DFT results

Calculations on I2 on Al-terminated Al3Ta(110) with rev-vdW-DF2 (remark: some starts fell apart, so it may be short-lived) yield a vibrational zero-point energy change accompanying adsorption of 0.01 eV, a net Bader charge of the adsorbate of -0.83 e, a ΔWF on adsorption, 1.4 nm² per adsorbate of 1.27 eV and a highest adsorbate normal-mode frequency (harmonic approximation) of 125 cm⁻¹.

With LAK + defect scattering theory, we obtain for a substitutional zinc impurity at the silicon site (ZnSi) in cubic CoSi in P213, cubic (remark: not checked against measurements; only the initial slope, as a whole at.% may add far less; may not be converged with the cell's size) a specific residual resistivity (dilute limit) of 306 μΩ cm per at.%.

Calculations on Li-Ti co-doped h-BN-like AlN (4.17% Li, 8.33% Ti of cation sites), constrained to be planar (no applied stress, one SQS realization with cell contents Al42Ti4Li2N48) with HSE06 on r²SCAN+rVV10 geometries (remark: not checked against measurements) yield an energy above the wurtzite phase of 137.5 meV per formula unit.

With DFT-r2SCAN, we obtain for near-interfacial H_i defect in an a-HfO2/a-Al2O3 stack (depth of 1.9 Å in amorphous Al2O3 from interface 2, 1 O neighbor(s) in charge state +1, 2 Hf neighbor(s) in charge state -1, EF = E_VBM of a-HfO2, referenced to molecular H2) (remark: one site in one model; its depth differs with its charge; not checked against measurements) a formation energy of the -1 charge state of 3.35 eV.

With r²SCAN on r²SCAN+rVV10 geometries, we obtain for an S atom (bonded to H and C, and to Al of the surface) of intact adsorbed EtSH on amorphous Al2O3 with 7.2 OH groups/nm² (θ = 0.90 nm⁻²) (remark: one small patch, and a learned potential made the glass; the surface is metastable, as it has a lower form) an initial-state Bader charge of S (no core hole) of -0.10 e, a Q_Bader of S (final state, incl. core-hole charge) of -0.09 e and an adsorbate's uptake of Bader electrons in response to core ionisation (overstates the charge transfer) of 0.13.

With RPBE + defect scattering theory, we obtain for a magnesium substitutional (MgAg) in cubic Ag in Fm-3m, cubic a specific residual resistivity (dilute limit) of 0.473 μΩ cm per at.%.

With DFT-HSE06, we obtain for substitutional N on the S site in a freestanding puckered SnS monolayer (remark: such sites, shapes and spins missed their lab check) a net spin polarization N_↑ − N_↓ in the -1 charge state of 0.0 μ_B, a nearest-neighbour N–Sn distance in charge state -1 of 2.10 Å and a Bader charge on N (q = -1) of -1.60 e.

With ωB97M-V//ωB97X-D3(BJ), we obtain for gaseous HfF4(OH2) (name: aquatetrafluorohafnium) (remark: not checked against measurements; DFT may falsely share the charge between the ion's pieces) an IP_ad (cation is a complex of weakly interacting fragments) of 11.95 eV.